DFT results

compound & space group & system & theory & remark & result \\
\hline
Ir$_{3}$RhAl$_{4}$ & No. 229 & - & PBEsol & doubtful & DOS within ~0.4 eV of E$_{F}$ 0.269 states/eV per atom \\
La$_{3}$PbTe$_{4}$ & No. 221 & - & PBE & - & DOS within ~0.4 eV of E$_{F}$ 0.617 states/eV per atom \\
pyrite-type copper disulphide & - & - & PBE & - & DOS within ~0.4 eV of E$_{F}$ 0.516 states/eV per atom \\
HfAlB4 & Pmmm & - & PBEsol & - & DOS within ~0.4 eV of E$_{F}$ 0.138 states/eV per atom; Hill shear modulus 149.6 GPa; modulus of elasticity (Hill average) 369.9 GPa; maximum zone-centre vibrational frequency of the computational cell 958.8 1/cm; mixing enthalpy with respect to P6/mmm HfB$_{2}$ and P6/mmm AlB$_{2}$ 81.85 meV per atom; Poisson's ratio (Voigt–Reuss–Hill average) 0.236 \\
SrGa4 & Fmmm & - & PBEsol & - & DOS within ~0.4 eV of E$_{F}$ 0.237 states/eV per atom \\
Al$_{2}$Ir & No. 123 & - & PW91 & - & DOS within ~0.4 eV of E$_{F}$ 0.322 states/eV per atom \\
ordered Ta$_{0.5}$Nb$_{0.5}$N & No. 187 & SL with (m, n) = (1, 1) & r2SCAN & - & DOS within ~0.4 eV of E$_{F}$ 0.070 states/eV per atom \\
NiRu$_{2}$Ga$_{3}$ & No. 164 & - & PBE & - & DOS within ~0.4 eV of E$_{F}$ 0.278 states/eV per atom \\
LaLuS$_{2}$ & No. 123 & - & PBEsol & - & DOS within ~0.4 eV of E$_{F}$ 0.478 states/eV per atom; mixing enthalpy with respect to Fm-3m LaS and Fm-3m LuS 97.42 meV per atom \\
ordered MgAgSb$_{0.75}$As$_{0.25}$ & No. 215 & - & PBEsol & - & DOS within ~0.4 eV of E$_{F}$ 0.153 states/eV per atom; Hill shear modulus 17.64 GPa; modulus of elasticity (Hill average) 48.77 GPa; maximum zone-centre vibrational frequency of the computational cell 213.5 1/cm; mixing enthalpy with respect to F-43m MgAgSb and F-43m MgAgAs 8.379 meV per atom; Poisson's ratio (Voigt–Reuss–Hill average) 0.382 \\
L12 PdAu$_{3}$ & No. 221 & - & PBEsol & doubtful & DOS within ~0.4 eV of E$_{F}$ 0.350 states/eV per atom \\
SrPd$_{2}$As$_{2}$ & No. 69 & - & RPBE & - & DOS within ~0.4 eV of E$_{F}$ 0.409 states/eV per atom \\